Simulation summary

r2SCAN run on BaIr2O6 (space group P4/m) finished: net spin moment = 0.00 Bohr magnetons per atom
r2SCAN run on TaZn (space group Pnma) finished: calculated VBM–CBM gap = 0.00 eV